GGA-PBEsol predicts that the monoclinic ordered Sb₂Se₁.₅Te₁.₅(010) surface in C2/m (thickness t = 8.3 Å) has a surface energy per unit area of 0.34 J/m^2.
MACE-MPA-0 (machine-learned potential) gives the (100) surface of θ-Al2O3 in C2/m (11.6 Å film) a surface energy per unit area of 0.63 J/m^2. As measured, Al2O3 (phase not stated) has a mean surface energy of 0.905 J/m² (face).
r²SCAN predicts that the orthorhombic palladium monosilicide(100) surface (thickness t = 5.5 Å) has a surface energy per unit area of 1.63 J/m^2.
GGA-PBEsol gives the scheelite-type strontium tungsten oxide(001) surface (thickness t = 5.9 Å) a surface energy per unit area of 0.44 J/m^2.
PET-MAD-S 1.6 (machine-learned potential) predicts that the (11-20) surface of Y2CoAgSb2 in R3m (6.8 Å film) has a surface energy per unit area of 1.11 J/m^2.
DFT-LDA gives the (11-20) surface of Si2CGe in R3m (5.0 Å film) (remark: doubtful: the cell, or its vacuum, may be too small for this result) a surface energy per unit area of 0.92 J/m^2.
PET-OMat-S (machine-learned potential) gives the trigonal Ga₂InSb₃(112̄0) surface in P3m1 (thickness t = 8.8 Å) a surface energy per unit area of 0.38 J/m^2.
SevenNet-l3i5 (machine-learned potential) gives the δ-Ni₃Ta(001) surface (thickness t = 9.0 Å) a surface energy per unit area of 2.24 J/m^2.